Computed values

compound & symmetry & system & functional & remark & formation energy per atom [eV per atom] & lab value \\
\hline
FeSbS & P21/c & - & DFT-PBEsol & - & -0.51 & - \\
4Hb-tantalum diselenide & - & nanosheet, 1L & MACE-MPA-0 (machine-learned potential) & doubtful: it includes the strain energy of another functional's geometry & -0.79 & - \\
monoclinic ordered MoS$_{1.25}$Se$_{0.25}$Te$_{0.5}$ & Cm, monoclinic & - & r2SCAN+D3(BJ) & - & -0.81 & - \\
orthorhombic gallium(III) sulfide & Imm2, orthorhombic & - & DFT (LDA) & - & -0.75 & Ga2S3 (Cc): formation enthalpy -122.8 kcal/mol, or -1.065 eV/atom (298 K) \\
Ti3O5 & Cmcm & - & SevenNet-0 (machine-learned potential) & - & -3.01 & Ti3O5 (C2/m): formation enthalpy -2459.4 kJ/mol (298 K) \\
hexagonal HfSe & P$\bar{6}$m2, hexagonal & - & rSCAN & doubtful: it includes the strain energy of another functional's geometry & -1.35 & - \\
monoclinic PdNiGe$_{2}$ & P2$_{1}$/m, monoclinic & - & DFT-PBEsol & - & -0.42 & - \\
TiNbC2 & P2/m & - & DFT-PBEsol & - & -0.82 & - \\
tetragonal ordered Sn$_{0.5}$Ge$_{0.5}$O$_{2}$ & I4$_{1}$/a, tetragonal & - & DFT-PBE & - & -1.52 & - \\
orthorhombic CdZnPbO$_{4}$ & Pmma, orthorhombic & - & MACE-MPA-0+D3(BJ) (machine-learned potential) & - & -1.28 & - \\
monoclinic Ba$_{2}$SrCdGe$_{4}$Si & Cm, monoclinic & - & BLYP & doubtful: it includes the strain energy of another functional's geometry & -0.34 & - \\
cubic ordered Si$_{0.125}$Ge$_{0.875}$ & P$\bar{4}$3m, cubic & - & DFT (LDA) & - & 0.01 & - \\
orthorhombic Ge$_{2}$N$_{2}$O & Cmc2$_{1}$, orthorhombic & - & revPBE & doubtful: it includes the strain energy of another functional's geometry & -0.42 & - \\
hexagonal CeNiAs & P6$_{3}$/mmc, hexagonal & - & DFT-PBEsol & - & -1.01 & - \\
In4Al2Se3S3 & Cm & - & PET-OMat-S+D3(BJ) (machine-learned potential) & - & -0.59 & - \\
Na2S3 & Cmc21 & - & MACE-MPA-0 (machine-learned potential) & doubtful: it relaxed to a cell whose proportions differ from the given one's by over 8% & -0.66 & Na2S3 (phase not stated): formation enthalpy -103.4 kcal/mol (298 K) \\